Task: estimate the PBE result for the (11-20) surface of NiHI in P63/mmc (4.4 Å film).
Answer: surface energy σ 0.09 J m⁻²

Q: What does PBE give for the (11-20) surface of delafossite PdCoO2 in R-3m (4.3 Å film)?
A: The surface energy σ is 1.50 J m⁻².

Task: estimate the LDA result for the (1 0 0) surface plane of Co2C in Pnnm, orthorhombic (film thickness 8.6 Å) (remark: doubtful: it includes the strain energy of another functional's geometry).
Answer: surface energy σ 2.97 J m⁻²

Q: What does PBE give for the (010) surface of PtNiGe2 in P21/m (7.3 Å film)?
A: The surface energy σ is 1.23 J m⁻².

Task: estimate the r2SCAN+rVV10 result for the (001) surface of W2MoSi6 in C222 (6.6 Å film).
Answer: surface energy σ 2.44 J m⁻²

Q: What does vdW-DF give for the (110) surface of Sn7S2Se5 in C2/m (8.1 Å film)?
A: The surface energy σ is 0.29 J m⁻².

Task: estimate the r2SCAN result for the (010) surface of InAl2AsBi2 in Cm (6.7 Å film).
Answer: surface energy σ 0.49 J m⁻²

Task: estimate the PET-OMAD-S (machine-learned potential) result for the (11-20) surface plane of ordered In0.5Sc0.5N in P3m1, trigonal (film thickness 5.3 Å).
Answer: surface energy σ 1.55 J m⁻²

Q: What does r2SCAN give for the (1 1 0) surface plane of double perovskite Ba2CaMoO6 (film thickness 12.0 Å) (remark: doubtful: it includes the strain energy of another functional's geometry)?
A: The surface energy σ is 0.99 J m⁻².

Q: What does PBE give for the (3 1 1) surface plane of strontiofluorite (SrF2) (film thickness 8.8 Å)?
A: The surface energy σ is 0.85 J m⁻².
When SrF2 (fluorite, Fm-3m) is measured, the surface energy is 0.42 J/m² (controlled cleavage).

Task: estimate the PBE+D3(BJ) result for the (11-20) surface plane of Ga2Al2C3 in R-3m, rhombohedral (film thickness 8.4 Å) (remark: doubtful: it includes the strain energy of another functional's geometry).
Answer: surface energy σ 1.92 J m⁻²

Task: estimate the MACE-MPA-0 (machine-learned potential) result for the (11-20) surface plane of InGaAlP3 in P3m1, trigonal (film thickness 8.0 Å).
Answer: surface energy σ 0.64 J m⁻²

Q: What does SevenNet-l3i5+D3(BJ) (machine-learned potential) give for the (1 0 0) surface plane of polar orthorhombic ZrO2 (film thickness 5.3 Å) (remark: doubtful: the cells may differ in a second way, such as a distortion that only some of them made, so their differences needn't come from the stated change)?
A: The surface energy σ is 1.33 J m⁻².
In experiments on ZrO2 (monoclinic, P21/c), the mean surface energy is 3.4 J/m² (surface enthalpy, anhydrous surface, averaged over facets, calorimetry on nanoparticles).

Q: What does PET-OMat-S (machine-learned potential) give for the (0 1 0) surface plane of ordered Sc0.5Al0.5N in Cm, monoclinic (film thickness 15.4 Å)?
A: The surface energy σ is 1.56 J m⁻².

Task: estimate the LDA result for the (001) surface of Au2AgSn in Cmcm (9.8 Å film) (remark: doubtful: it includes the strain energy of another functional's geometry).
Answer: surface energy σ 0.79 J m⁻²

Task: estimate the PET-OMat-S (machine-learned potential) result for the (1 1 1) surface plane of bcc Fe in Im-3m, cubic (film thickness 4.8 Å).
Answer: surface energy σ 2.76 J m⁻²
As measured, Fe (bcc, Im-3m) has a mean surface energy of 2.1 J/m².

Q: What does PBE give for the (10-10) surface plane of TaMoN2 in P-3m1, trigonal (film thickness 9.9 Å) (remark: doubtful: it includes the strain energy of another functional's geometry)?
A: The surface energy σ is 1.95 J m⁻².

Q: What does PET-OMAD-S (machine-learned potential) give for the (1 0 0) surface plane of γ-Nb4N3 (film thickness 6.5 Å)?
A: The surface energy σ is 1.50 J m⁻².

Task: estimate the optB88-vdW result for the (010) surface of In3GaN4 in Cm (8.6 Å film) (remark: doubtful: it includes the strain energy of another functional's geometry).
Answer: surface energy σ 1.52 J m⁻²

Q: What does PBE give for the (0 1 0) surface plane of TiMo2 in Fmmm, orthorhombic (film thickness 4.6 Å)?
A: The surface energy σ is 2.44 J m⁻².

Q: What does SevenNet-l3i5 (machine-learned potential) give for the (1 1 0) surface plane of LiMg2Ag in Fm-3m, cubic (film thickness 7.1 Å)?
A: The surface energy σ is 0.54 J m⁻².

Q: What does LDA give for the (1 1 0) surface plane of TiNbGa2 in Pmmm, orthorhombic (film thickness 11.4 Å)?
A: The surface energy σ is 1.88 J m⁻².

Q: What does LDA give for the (11-20) surface plane of HgTiN2 in P3m1, trigonal (film thickness 3.4 Å) (remark: doubtful: it includes the strain energy of another functional's geometry)?
A: The surface energy σ is 1.12 J m⁻².

Q: What does r2SCAN give for the (11-20) surface plane of LiFeO2 in R-3m, rhombohedral (film thickness 8.4 Å) (remark: doubtful: it includes the strain energy of another functional's geometry)?
A: The surface energy σ is 1.36 J m⁻².